Compound; System; Functional; Remark; Result
gaseous GeCl3(Me-amd); name: trichloro(N,N'-dimethylacetamidinato)germane; ωB97M-V//ωB97X-D3(BJ); not checked against measurements; "vertical ionisation energy (VIE) 8.80 eV; adiabatic ionization energy (AIE) 8.33 eV; electron affinity E(optimized neutral) − E(optimized anion) 1.22 eV; vertical detachment energy of the anion 2.90 eV"
gaseous BF3(thf); name: trifluoro(tetrahydrofuran)boron; B2GP-PLYP-D3(BJ)//ωB97X-D3(BJ); not checked against measurements; "vertical ionisation energy (VIE) 11.75 eV; adiabatic ionization energy (cation is a weakly bound complex of fragments) 9.86 eV"
gaseous PMe2Ph; name: dimethyl(phenyl)phosphine; PBE0-D3(BJ)//ωB97X-D3(BJ); not checked against measurements; "vertical ionisation energy (VIE) 7.91 eV; adiabatic ionization energy (AIE) 7.23 eV"
gaseous HONO; name: nitrous acid; r2SCAN-D4//ωB97X-D3(BJ); this method's mean absolute error is over its lab check's limit; "vertical ionisation energy (VIE) 11.33 eV; electron affinity E(optimized neutral) − E(optimized anion) 0.49 eV"
gaseous Fe(CO)3(NCMe); name: (acetonitrile)tricarbonyliron; PBE0-D3(BJ)//ωB97X-D3(BJ); not checked against measurements; "vertical ionisation energy (VIE) 6.85 eV; EA_v 0.42 eV; electron affinity E(optimized neutral) − E(optimized anion) 0.87 eV; vertical detachment energy of the anion 1.25 eV"
gaseous SnCp2; name: bis(cyclopentadienyl)tin; ωB97M-V//ωB97X-D3(BJ); not checked against measurements; "vertical ionisation energy (VIE) 7.94 eV; adiabatic IE with rearrangement upon ionization 7.24 eV; EA (adiabatic, to the rearranged anion) 0.36 eV; anion VDE (rearranged anion structure) 1.56 eV"
gaseous MgClI; name: chloroiodomagnesium; r2SCAN-D4//ωB97X-D3(BJ); this method's mean absolute error is over its lab check's limit; vertical ionisation energy (VIE) 9.72 eV
gaseous GaMe2(AsH3); name: (arsine)dimethylgallium; B2GP-PLYP-D3(BJ)//ωB97X-D3(BJ); not checked against measurements; "vertical ionisation energy (VIE) 6.14 eV; adiabatic ionization energy (AIE) 5.20 eV; EA_v 0.38 eV; electron affinity E(optimized neutral) − E(optimized anion) 0.89 eV; vertical detachment energy of the anion 1.21 eV"
gaseous Rh(CO)(N2); name: carbonyl(dinitrogen)rhodium; CCSD(T)//ωB97X-D3(BJ); not checked against measurements; "vertical ionisation energy (VIE) 7.77 eV; adiabatic ionization energy (AIE) 7.70 eV; EA_v 1.43 eV; vertical detachment energy of the anion 2.06 eV"
gaseous MgH2; name: magnesium dihydride; r2SCAN-D4//ωB97X-D3(BJ); not checked against measurements; "vertical ionisation energy (VIE) 9.45 eV; adiabatic ionization energy (cation is a weakly bound complex of fragments) 7.29 eV"
gaseous GaMe(NMe2); name: (dimethylamido)(methyl)gallium; CCSD(T)//ωB97X-D3(BJ); not checked against measurements; "vertical ionisation energy (VIE) 7.28 eV; adiabatic ionization energy (AIE) 6.13 eV; EA_v 0.85 eV; electron affinity E(optimized neutral) − E(optimized anion) 1.29 eV; vertical detachment energy of the anion 1.62 eV"
gaseous SnEt3; name: triethyltin; PBE0-D3(BJ)//ωB97X-D3(BJ); not checked against measurements; "vertical ionisation energy (VIE) 6.91 eV; adiabatic ionization energy (AIE) 6.07 eV; EA_v 0.90 eV; electron affinity E(optimized neutral) − E(optimized anion) 1.51 eV; vertical detachment energy of the anion 1.86 eV"